Sc6CoAg2 (Amm2, no. 38), Y-on-Sc substitution (YSc) (site 2 of 4), 1 in 18 | BEEF-vdW (remark: doubtful: the cells may differ in a second way, such as a distortion that only some of them made, so their differences needn't come from the stated change) | density of states within about 0.4 eV of the Fermi level 1.442 states/eV per atom
Pd5SnSe2, Mn-on-Pd substitution (MnPd) (10-fold site) in a sheet, 1 in 20 | BEEF-vdW (remark: doubtful) | work function 5.04 eV
ordered Mg0.25Cd0.75S0.75Se0.25 (Cm, no. 8) | r2SCAN | lattice constant a 13.83 Å | lattice constant b 4.164 Å | lattice constant c 7.197 Å
CaHf4Zn5 (P4/mmm), (110) surface, 9.4 Å film | HSEsol (remark: doubtful: it includes the strain energy of another functional's geometry) | surface energy 1.63 J/m²